Computed values

dried amorphous SiO2, with strained, exposed Si and 1.4 free OH per nm², reaction O-H* + AlMe3 → O-AlMe2* + CH4 (first ligand exchange), 1.45 nm² cell
functional: RPBE//r2SCAN+rVV10
remark: not checked against measurements; one patch of a glass that a learned potential made
binding energy before reaction (negative if bound): -0.01 eV
energy of reaction between isolated reactants and isolated products: -1.35 eV
reaction energy excluding product desorption (separated reactants to adsorbed products): -1.30 eV
energy cost of desorbing the gaseous product from the surface: -0.05 eV

bond-breaking step HCOOH* → CHOH* + oxygen adatom on iridium (111) with a preadsorbed CO density of 7.8 nm⁻², 1.03 nm² cell
functional: rev-vdW-DF2
remark: this method missed its lab check on clean surfaces' barriers; the barrier may be too high, as the path starts above the reactants' lowest state; the layer rearranges into a higher form than its reference, and a lower one may exist
Ea from the adsorbed reactant: 1.48 eV
transition-state level on the energy profile, with the gas-phase reactant as zero: 0.97 eV
ΔETS relative to the clean surface (gas-phase reference for both): 0.81 eV

Si(110), with one H on each top Si atom, etch step (*Si)(*SiH)SiI2 → the surface without it + SiI2(g) (SiI2 leaving; once the site has reacted with 1 HI), 1.25 nm² cell
functional: transition-state theory on r2SCAN+rVV10
remark: this method missed its lab check on barriers
log10(k/s⁻¹) for barrier crossing at 25 °C: -6.5
log10(k/s⁻¹) for barrier crossing at 250 °C: 2.3
log10(k/s⁻¹) for barrier crossing at 600 °C: 7.0

near-interface V_O–F complex for SiO2 on strain-relaxed Si0.25Ge0.75(001), 0.0 Å into the amorphous SiO2 from interface 1
functional: HISS
remark: one site in one model; shallow levels aren't counted; its depth differs with its charge
q(EF = E_VBM), Si0.25Ge0.75: 1 e
q (EF at Si0.25Ge0.75 CBM): -1 e

OH/η2-CuAl(001) (Al/Cu-terminated, b < c < a setting), 1.23 nm² cell
functional: RPBE//rev-vdW-DF2
remark: not checked against measurements; the surface itself rearranges
average formation energy per adsorbate with respect to H2O and H2 gases, 4.1 adsorbates/nm²: -1.17 eV
average formation energy per adsorbate with respect to H2O and H2 gases, 6.5 adsorbates/nm²: -1.14 eV

amorphous oxide with a metal composition of In:Ga:Zn = 4:1:1, Ga atom (bonded to 4 O; 3.99 Å from the defect) at an O vacancy holding two H (charge +2; as one H on metal and a hydroxyl; the missing O was bonded to 4 In; nearest metals In at 2.1 Å, In at 2.3 Å, In at 2.5 Å, In at 2.6 Å and Ga at 3.3 Å)
functional: LAK on r2SCAN geometries
remark: such values missed their lab check; a learned potential made the glass
⁷¹Ga quadrupole coupling constant (C_Q): -6.9 MHz

zinc-blende GaSb (F-43m), Pb on Ga's site
functional: DFT-HSE06
remark: this method missed its lab check
highest stable charge q: 1 e
minimum stable charge state: 0.00 e

hydroxylated monoclinic HfO2(-111), with 2.3 terminal OH and 2.3 bridging OH per nm², then modified (OH replaced by Cl: 0.8 per nm²), recoil ejection of Hf from the surface, kick along the outward normal to the Hf atom, which has 6 Hf-O and 1 Hf-Cl bonds to the surface and lies 1.91 Å below the highest atom, 1.31 nm² cell at 0 K, one trajectory after a recoil of 23.75 eV
functional: r2SCAN molecular dynamics
potential energy change at 126.85 fs: 13.83 eV
potential energy change at 176.4 fs: 16.29 eV
potential energy change at 207.65 fs: 14.41 eV

4H-silicon carbide, Si–O complex (Si_C–O_i), on the hexagonal site of C, net spin 0 μB at charge +2 and 1 μB at charge +1, in a metastable form at charge +1
functional: HISS
remark: one charge is never the lowest (negative U); other motions may carry the capture; the carrier changes its orbital on the way; such barriers missed their lab check, and real ones can be far lower
Eb (Marcus), electron capture, q = +2: 0.04 eV

gas-phase dissociative ionization e⁻ + SbCl3(NMe3) → SbCl3 + NMe3⁺ + 2 e⁻
functional: ωB97M-V//ωB97X-D3(BJ)
remark: not checked against measurements
thermochemical threshold at 0 K: 8.36 eV

amorphous Ta2O5 with a surface OH concentration of 4.7 per nm², reaction O-Ti(NMe2)3* + H2O → O-Ti(NMe2)2(OH)* + HNMe2 (co-reactant's ligand exchange; following O-H* + Ti(NMe2)4 → O-Ti(NMe2)3* + HNMe2; the grafted Ti is bonded to two O and one OH of the surface), 1.27 nm² cell
functional: RPBE//r2SCAN+rVV10
remark: not checked against measurements; one patch of a glass that a learned potential made
binding energy before reaction (negative if bound): -0.43 eV
reaction energy ΔE, separated reactants → separated products, at the most favorable site found: -1.23 eV

h-boron nitride (P6_3/mmc, #194), C–vacancy complex (C_B–v_B), at the measured lattice, charge 0, spin 1, about Cs symmetry, nucleus: N with 1 C at 1.30 Å and 1 B at 1.45 Å, 2.77 Å from the atom with the most spin
functional: PBEsol on HSE06 geometries
remark: not fully relaxed
a_iso(¹⁴N): 41.9 MHz
dipolar hyperfine coupling T of ¹⁴N (A∥ = A_iso + 2T): 7.26 MHz
¹⁴N quadrupole coupling constant e²qQ/h: -1.56 MHz
site spin magnetisation (Voronoi-cell integration): 0.300 electrons

non-crystalline Ga-Zn oxide of metal composition Ga:Zn = 5:1, O atom (neighbours Ga at 1.86 Å (which has 4 O), Ga at 1.86 Å (4 O), Ga at 1.90 Å (4 O)), defect-free, quenched sample 7
functional: HSE06 ΔSCF on r2SCAN geometries
remark: not checked against measurements; a learned potential made the glass
O 1s XPS binding energy shift vs. the mean over O atoms in the defect-free film: 0.19 eV

thermal ALD of CuAl2 on Al/Cu-terminated θ-CuAl2(101) from [Cu(iPr-amd)]2, then Al(CH3)3, doses: 10 Pa for 2 s then 100 Pa for 10 s, with 5 s purges, iPr-amd: N,N'-diisopropylacetamidinate
functional: a mean-field microkinetic model on optB88-vdW//rev-vdW-DF2 (worse than guessing on published processes)
remark: this model missed its lab check; growth from the precursor alone may be false; the precursor already loosens a ligand as it lands; the model has no sink for the precursor's carbon, so any that stays limits growth; saturation is unsure, as dense layers rebuild the surface; unlimited, CVD-like growth from an endless supply of gas, off the film's composition, with solid C favoured; the amount may depend on the film's assumed reach; the co-reactant alone keeps depositing its own metal
net growth per cycle (GPC) of Al at 400 °C: 32 atoms/nm²
net growth per cycle (GPC) of Cu at 400 °C: 32 atoms/nm²

reaction Al(C2H5)(EtCp)* → Al(C2H5)* + (EtCp)* on Al-terminated NiAl(100)
functional: harmonic transition-state theory on RPBE//rev-vdW-DF2
remark: no saddle, as the path falls straight to the products
log₁₀(k_−1/s⁻¹), reverse step, per site with θ = 1 for each reacting adsorbate, T = 300 °C: -0.9

adsorbed SiH3SiHSiH3 on the Ni-terminated δ-phase Ni2Si(100) slab (lattice parameters b < a < c) with a preadsorbed Cl coverage of 5.7 nm⁻², 1.05 nm² cell
functional: optB88-vdW//rev-vdW-DF2
remark: the same calculation in rev-vdW-DF2 missed its lab check on clean surfaces; a bond is so stretched that an adsorbate may be little more than its pieces; an adsorbed state may be short-lived
adsorption energy relative to that on the clean surface (positive = destabilized): 1.95 eV

O(2×2)/Ru(0001) surface with hcp-site O at 1/4 ML coverage, C atom (in C13H17HfO; bonded to 3 H and O) of reacted Hf(MeCp)2Me(OMe) (split into C13H17HfO (on O) and CH3 (on Ru)), coverage 0.57 per nm²
functional: PBEsol ΔSCF on r2SCAN+rVV10 geometries
remark: its lab check passed, but had no case like this; other products may be lower
C 1s binding energy (referenced to the Fermi level, calibrated to one measured line): 285.87 eV

rutile germanium oxide (P4_2/mnm, #136), N–N complex (N_O–N_O), charge 0, spin 1, about C2h symmetry, nucleus: O with 3 Ge at 1.86 to 1.91 Å, 2.89 Å from the atom with the most spin, mean of 4 alike
functional: PBEsol on HSE06 geometries
isotropic ¹⁷O hyperfine constant A_iso: 1.22 MHz
A_dip(¹⁷O) (A∥ = A_iso + 2A_dip): 0.18 MHz
CQ(¹⁷O): 7.59 MHz
site spin magnetisation (Voronoi-cell integration): -0.002 electrons

dissociation of adsorbed HfNBr into adsorbed HfBr and N on Hf/N-terminated HfN(100)
functional: optB88-vdW//rev-vdW-DF2
remark: this method puts whole depositions too far uphill
reaction energy E_rxn, non-interacting separate adsorbates: 2.83 eV

Zn2SnO4 (P4122) with Ge on 25% of the Sn sites (3.1×10²¹ cm⁻³), periodic array of neutral dopants, at the undoped r2SCAN lattice, no spin-orbit coupling
functional: TASK on r2SCAN geometries
remark: not checked against measurements
VBM shift upon doping, with host-core alignment: 0.032 eV
unfolded spectral weight of the valence band maximum: 98 %
VBM weight on Ge: 0.1 %
host-core-aligned shift of the conduction band minimum (CBM) with doping: 0.000 eV
unfolded weight at the conduction band edge Ec: 99 %
Ge character at the bottom of the conduction band: 6.6 %

bare amorphous Al2O3 substrate, Al atom (bonded to 3 C, and to O of the surface) of intact adsorbed AlMe3, coverage 0.90 per nm²
functional: r2SCAN on r2SCAN+rVV10 geometries
remark: one small patch, and a learned potential made the glass; at best metastable, as a reacted form is lower
Al Bader charge (ground state): 2.33 e
Q_Bader of Al (final state, incl. core-hole charge): 2.44 e
Bader electrons gained by the adsorbate upon core-hole creation (overestimates the charge transfer): 0.16

the gas-phase ligand exchange Si(CH2CH3)3(CH3) + Zn(C2H5)2 → Si(CH2CH3)4 + Zn(C2H5)(CH3)
functional: transition-state theory with Eckart tunneling on PBE0-D3(BJ)//ωB97X-D3(BJ)
remark: not checked against measurements
log10 of the bimolecular rate constant in cm³/(molecule·s) at 100 °C (high-pressure limit): -45.9
log10 of the bimolecular rate constant in cm³/(molecule·s) at 200 °C (high-pressure limit): -39.8
log10 of the bimolecular rate constant in cm³/(molecule·s) at 300 °C (high-pressure limit): -35.8
log10 of the bimolecular rate constant in cm³/(molecule·s) at 400 °C (high-pressure limit): -32.9

one Bi adatom at the triangular-microfaceted B step of the Pd(111) surface
functional: DFT-PBEsol
remark: the same calculation in r2SCAN+rVV10 missed its lab check on metal adatoms; the program warned about an electronic state
ΔE_ads at the bottom of the step, from the free atom (negative for exothermic adsorption): -5.423 eV

indium gallium zinc oxide (ZnInGaO4) (R3m, #160), Ta atom occupying an In lattice site (Ta_In), ordered model, charge +2, no free-carrier scattering, 1e20 defects/cm³, averaged over directions
functional: PBEsol (partly with r2SCAN force constants) + T-matrix and Boltzmann transport
remark: the same calculation in r2SCAN missed its lab check on dopants that give free carriers; the defect's scattering is probably a little low; the real, disordered material conducts heat much less well; probably a little high, from the phonon mesh
increase in thermal resistivity at 300 K: 11 m K/kW

interstitial C near the interface between nitrided SiO2 and the polar faces of 4H-SiC, 5.5 Å into the amorphous SiO2 from interface 1, the Si face, (0001), of 4H-SiC against nitrided SiO2, bonded to 1 O + 1 Si at charge +2, bonded to 1 O + 2 Si at charge -1
functional: DFT-HSE06
remark: one site in one model; a metastable level; includes a wider rearrangement of the stack; this method missed its lab check
Fermi level above the 4H-SiC VBM at which charge states +2 and +1 have equal formation energy: 0.86 eV
(+2/+1) level below EC of 4H-SiC: 2.27 eV
defect level (+2/+1) above EV of a-SiO2: 3.37 eV
(+2/+1) charge transition level below the CBM of amorphous SiO2: 4.10 eV
Fermi level above the 4H-SiC VBM at which charge states +1 and 0 have equal formation energy: 0.14 eV
(+1/0) level below EC of 4H-SiC: 3.00 eV

cubic diamond (carbon), Be–vacancy pair (Be_C–v_C), net spin 1 μB at charge +1 and 0 μB at charge 0
functional: DFT-HSE06
remark: such values missed their lab check
E(q = +1, Req of q = 0) − E(q = +1, Req of q = +1): 0.16 eV
dimensionless Huang–Rhys coupling constant S for the defect relaxing in charge state +1 from its charge 0 geometry: 2.6
effective harmonic phonon energy of the q = +1 potential energy curve in the +1/0 configuration coordinate diagram: 64 meV
E(q = 0, Req of q = +1) − E(q = 0, Req of q = 0): 0.17 eV
dimensionless Huang–Rhys coupling constant S for the defect relaxing in charge state 0 from its charge +1 geometry: 2.6
effective harmonic phonon energy of the q = 0 potential energy curve in the +1/0 configuration coordinate diagram: 68 meV

pristine Al(111), ordered monolayer of the alcohol C4H10O (R-OH → RO* + ½ H2, R = butyl), 4.84 molecules per nm², 1 per cell
functional: optB88-vdW on rev-vdW-DF2 geometries
remark: not checked against measurements; a thicker slab binds a little more weakly
energy of reaction per attached molecule starting from the unfunctionalised substrate and the gas (negative if downhill): -1.66 eV

polar Pca2₁ phase of HfO2 with 12.5 cat.% Sc and 6.25 cat.% Mo, stress-free, one quasi-random Hf26Sc4Mo2O64 cell, uniform polarization reversal with the polar and spacer layers swapping roles
functional: DFT (LDA)
remark: not checked against measurements
relative energy of the reversed state (initial state = 0, dopants not redistributed): 0.4 meV per formula unit
switched charge density along c divided by two (Ps): 55.0 μC/cm²

monoclinic gallia, Nb atom occupying a Ga lattice site (Nb_Ga), charge +1, spin 1/2, on the Ga site with 6 O at a mean 2.00 Å, about Cs symmetry, nucleus: Ga with 4 O at 1.82 to 1.88 Å, 3.49 Å from the atom with the most spin, mean of 2 alike
functional: r2SCAN on HSE06 geometries
remark: rough, as it's sensitive to the k-mesh; the isotropic part lacks core polarization; in a test radical the isotropic part was over 25% off the all-electron value
A_iso(⁶⁹Ga): 13.9 MHz
⁶⁹Ga anisotropic hyperfine parameter b (A∥ = a + 2b): 0.66 MHz

wurtzite aluminum nitride, P atom occupying an Al lattice site (P_Al), charge -1, spin 1/2, about Cs symmetry, nucleus: Al with 4 N at 1.87 to 1.90 Å, 6.63 Å from the atom with the most spin, mean of 2 alike
functional: DFT-HSE06
remark: this charge is never the stable one
e²qQ/h of ²⁷Al: 2.03 MHz
η: 0.77
site spin magnetisation (Voronoi-cell integration): 0.002 electrons

InAl3As4 (P-43m), Hf on Al's site, an ordered alloy
functional: DD-RSH-CAM
remark: spin-orbit coupling matters here, and is left out; less sure for a partly filled d or f shell; this method missed its lab check
donor level (+/0) above Ev: 1.68 eV
donor level (+/0) below Ec: 0.58 eV

tetragonal strontium titanium oxide (I4/mcm, #140), Cr atom occupying a Ti lattice site (Cr_Ti), net spin 2 μB at charge 0 and 3 μB at charge -1
functional: DFT-r2SCAN
remark: depends on the cell's size; may include a distortion of the host itself; such values missed their lab check
E(q = 0, Req of q = -1) − E(q = 0, Req of q = 0): 0.83 eV
dimensionless Huang–Rhys coupling constant S for the defect relaxing in charge state 0 from its charge -1 geometry: 22
effective harmonic phonon energy of the q = 0 potential energy curve in the 0/-1 configuration coordinate diagram: 28 meV
E(q = -1, Req of q = 0) − E(q = -1, Req of q = -1): 0.93 eV
dimensionless Huang–Rhys coupling constant S for the defect relaxing in charge state -1 from its charge 0 geometry: 24
effective harmonic phonon energy of the q = -1 potential energy curve in the 0/-1 configuration coordinate diagram: 30 meV